At the r2SCAN+rVV10 level, Cr3Ti2WO16 (No. 11) shows a density of 3.90 g/cm³, an energy above competing phases of 25 meV/atom and a cohesive energy of 5.66 eV/atom. At the r2SCAN+rVV10 level, Rb2LiGdH6 (Fm-3m) shows a density of 3.42 g/cm³ and a cohesive energy of 2.50 eV/atom. At the GGA-PBEsol level, NaSc6N2 (P-3m1) shows a density of 3.14 g/cm³, an energy above competing phases of 58 meV/atom and a states at Fermi level of 0.84 per eV per atom. According to r²SCAN, Sc13Ge16 (No. 65) has a density of 5.12 g/cm³, an energy above competing phases of 39 meV/atom, a cohesive energy of 4.71 eV/atom and a states at Fermi level of 0.46 per eV per atom.